Formula	Symmetry	System	Theory	Remark	Result
HZO (HfZrO4)	Pc	F–La defect pair (F(O)–La(Hf)), polar orthorhombic phase, Hf and Zr in alternate (001) planes, charge -1, spin 1/2, on the O site with 1 Hf and 2 Zr at a mean 2.11 Å, about C1 symmetry, nucleus: O with 2 Zr at 2.14 to 2.15 Å and 2 Hf at 2.14 to 2.19 Å, 2.15 Å from the atom with the most spin	DD-PBE0 on HSE06 geometries	-	isotropic ¹⁷O HFCC -3.13 MHz; anisotropic ¹⁷O hyperfine coupling constant b (A∥ = a + 2b) -7.07 MHz; ¹⁷O quadrupole coupling constant -0.76 MHz; site spin magnetisation (Voronoi-cell integration) 0.086 electrons
monoclinic zirconia	-	Ni incorporated on the Zr sublattice (Ni(Zr)), charge +1, spin 1/2, about C1 symmetry, nucleus: Zr with 7 O at 2.04 to 2.42 Å, 2.42 Å from the atom with the most spin	HSE06	hardly checked against measurements for such a metal; a lower, rearranged state exists; the isotropic part is numerically unsure by about 3 MHz; the isotropic part lacks core polarization	zirconium-91 principal hyperfine coupling (smallest in magnitude) 5.77 MHz; A(⁹¹Zr) principal value (middle in magnitude) 6.05 MHz; zirconium-91 principal hyperfine coupling (largest in magnitude) 6.74 MHz
wurtzite AlN alloyed with Zn and Zr at 16.7% and 16.7% of the cation sites, respectively	-	(0001) thin film, in-plane biaxial strain -3%, one Al32Zn8Zr8N48 quasirandom supercell, homogeneous ferroelectric switching along the path through the planar h-BN-like configuration	PBEsol	not checked against measurements	ferroelectric switching barrier 473.2 meV per formula unit; E_reversed − E_initial (dopants fixed in place) -7.1 meV per formula unit; spontaneous polarisation along c, taken as half the switched charge 135.4 μC/cm2
anatase-phase TiO2 with 1 Ti replaced by Gd and 1 O replaced by F in a cell of 16 formula units	-	lowest-energy configuration located, no residual stress, space group Pm, ideal anatase a ≤ b, single domain, 0 K, constant-strain (clamped) conditions	PBEsol	the same calculation in r2SCAN+rVV10 missed its lab check; functionals give different space groups; the cell is polar, so this may be a frozen ferroelectric's response	ε_r along b between E = −1 and +1 MV/cm 68.1; polarization change ΔP along b under a field of 1 MV/cm applied in the stiffer sense 5.71 μC/cm2; stored energy density U under an electric field of 1 MV/cm in the less polarizable sense along b 2.80 J/cm³; change in polarization on applying 1 MV/cm along the softer of the ±b directions 6.17 μC/cm2; charged energy density for a b-axis field of 1 MV/cm with the dielectrically softer polarity 3.15 J/cm³
gallium nitride (GaN)	-	Li–Sc defect pair (Li(Ga)–Sc(Ga)), charge 0, spin 1, about Cs symmetry, nucleus: Ga with 4 N at 1.93 to 1.96 Å, 1.96 Å from the atom with the most spin, mean of 2 alike	HSE06	the isotropic part lacks core polarization	smallest-magnitude principal value of the ⁶⁹Ga hyperfine tensor -45.6 MHz; ⁶⁹Ga A-tensor eigenvalue of intermediate magnitude -49.6 MHz; ⁶⁹Ga principal hyperfine coupling constant (largest in magnitude) -50.2 MHz
zinc-blende silicon carbide	-	Y incorporated on the Si sublattice (Y(Si)), 1 × 10^20 defects per cm^3, each with charge +1 and 2 unpaired electrons, no phonon scattering by free carriers	r²SCAN + T-matrix and Boltzmann transport	this method missed its lab check on dopants that give free carriers; the defect's scattering is probably a little low; leaves out scattering by the defect's spin or reorientation; may not be converged in the phonon mesh	k_L (T = 300 K, boundary scattering length 20 nm) 28.6 W/(m K); k_L (T = 300 K, boundary scattering length 100 nm) 59.1 W/(m K); k_L (T = 300 K, boundary scattering length 1000 nm) 88.4 W/(m K)
amorphous-phase InGaZnO4	-	reaction Ga-O + CH3OH → Ga-OCH3 + H-O of one molecule with one Ga-O bond, single site picked for low TS energy, d(Ga–O) = 1.91 Å, attacked Ga coordination 5 O, leaving O coordination 2 Ga + 1 In, angles to the bond at that O = 104°, 105°	r²SCAN+rVV10	barely checked against measurements; a learned potential made the glass; other bonds change too; probably about 0.2 eV too low, to judge by coupled cluster on molecules; the search is unsure in glasses with a metal; includes the molecule's move from another atom, where it may react more easily	E_TS − E(lowest state of the molecule beside the bond) 0.20 eV
TS1 for aqueous H2SO5 oxidation of the Si-Si bond in the silicon cluster SiF3-SiH3	-	3 further explicit waters, etchant at 1 mol/L, its parts already together, multistep oxidation; at this point: Si-O forms and H transfer	B3LYP-D4/C-PCM	-	distance between the central Si and the leaving Si 2.353 Å; magnitude of the unstable-mode frequency 390 cm-1; Si-O distance (forming bond) 1.932 Å; angle of the bond being formed to the leaving-group bond 86 deg
adsorbate-free Ta (110) facet	-	surface Ta atom (bonded to 10 Ta, and to Cl and Ti of the adsorbate; 0.1 Å above the adsorbate-free surface's top heavy atom; one of 2 alike) beside the adsorbed product of the step TiCl3* → TiCl2* + Cl* (earlier: TiCl4 dissociates at its bond to Cl), at a coverage of 0.81/nm²	r²SCAN+rVV10	may be in another magnetic state; the product may have lower forms	minimum bond distance r_min(Ta–Ta) 2.81 Å; max. Ta-Ta bond distance 3.37 Å; length of the Ta-Cl bond to the adsorbed species 2.65 Å; length of the Ta-Ti bond to the adsorbed species 3.03 Å
oxygen vacancy in amorphous mixed In–W oxide, metal ratio In:W = 5:1	-	site-averaged value	HSE06	a learned potential made the glass; not checked against measurements; the RPA puts such levels lower in energy; single trapped electrons weren't searched, and may be lower in hybrids; leaves out sites that trap nothing; at some sites another trap is over 1 eV lower	(2+/0) defect level below the bottom of the conduction band -0.04 eV; +2/0 defect level depth below the conduction band edge (positive = below E_C), after any hop to a lower-energy site in each charge state -0.20 eV; E_C − ε(+2/0), both charge states at one site 0.26 eV
sinoite (disilicon dinitride oxide)	-	Al–P defect pair (Al(Si)–P(Si)), charge +1, spin 1/2, about C1 symmetry, nucleus: P with 1 O at 1.52 Å and 3 N at 1.64 to 1.65 Å, part of the defect, 4.05 Å from the atom with the most spin	DD-PBE0 on HSE06 geometries	-	site spin magnetisation (Voronoi-cell integration) 0.000 electrons
C-type yttrium oxide	-	Si incorporated on the Y sublattice (Si(Y)), Y site with O coordination number 6 and average bond distance 2.28 Å, supercell moment 1 μB for charge 0, 0 μB for charge -1, metastable atomic arrangement for charge 0	HISS + one-dimensional multiphonon theory with HSE06 coupling	it has rearranged away from the named sites; one charge is never the lowest (negative U); such values missed their lab check badly, and real capture can be far faster	direct multiphonon electron capture cross-section at 300 K, charge state 0 3.1e-14 cm²
Ga-Zn-O in the amorphous phase (Ga:Zn at. ratio 2:1)	-	O atom (neighbours Ga at 1.85 Å (which has 4 O), Ga at 1.91 Å (4 O), Zn at 2.07 Å (4 O), Zn at 2.36 Å (5 O)), defect-free quenched configuration #3, spectral broadening 1 eV, measured ZnO peak used as the energy calibration standard	r²SCAN with a full core hole	such values missed their lab check; a learned potential made the glass	O K-edge onset energy (σ = 0.25 Mb) 532.82 eV; O K-edge absorption centroid position in the 528–548 eV window 538.53 eV; O K-edge XANES peak energy (peak 1 of 2) 534.5 eV; position of the 2nd of 2 oxygen K-edge absorption peaks 543.1 eV
Br-capped Si(100)-(2×1) dimer surface, one Br per dimer atom, after F substitution of 0.8 Br per square nanometre	-	in-plane supercell area: 1.18 nm2	HSE06//r²SCAN+rVV10	r2SCAN+rVV10 missed its lab check on level shifts	change in vacuum level on surface modification, aligned to the potential in the slab interior 0.07 eV
a single Ni adatom on Pd(100)	-	-	PBEsol	the same calculation in r2SCAN+rVV10 missed its lab check on barriers	minimum activation energy for surface diffusion by hopping 0.976 eV; exchange diffusion barrier with a surface atom 0.684 eV
OH-covered a-SiO2 with 4.1 OH sites per nm²	-	reaction (O)2AlCl* + H2O → (O)2Al(OH)* + HCl (co-reactant's ligand exchange; following O-H* + AlCl3 → O-AlCl2* + HCl and then O-H* + O-AlCl2* → (O)2AlCl* + HCl; the grafted Al is bonded to two O and one OH of the surface), computational cell spanning 1.45 nm^2	rev-vdW-DF2//r²SCAN+rVV10	not checked against measurements; one patch of a glass that a learned potential made	net energy change from isolated reactants to isolated products 0.46 eV; net energy change from isolated reactants to isolated products at the most favorable site examined 0.22 eV; ΔE (separated reactants → adsorbed products, before desorption) 0.23 eV; gaseous product desorption energy 0.23 eV